Simulation summary

Task: estimate the r2SCAN+rVV10 result for an O atom (in ClMoO2; bonded to Mo; accepting an H bond from O; one of 2 alike) of the adsorbed product of the step O-H* + MoO2Cl2 → O-MoO2Cl* + HCl on Si0.5Ge0.5(100) surface with OH bound to the Si atom and H to the Ge atom of each dimer, on alternating sides of the row (surface coverage 0.82 nm⁻²) (remark: one random arrangement of the alloy; the product may have lower forms).
Answer: bond length d(O-Mo) 1.70 angstrom, hydrogen-bond distance to the H of the donor O–H group 2.07 angstrom and height above the topmost non-hydrogen atom of the adsorbate-free surface 0.7 angstrom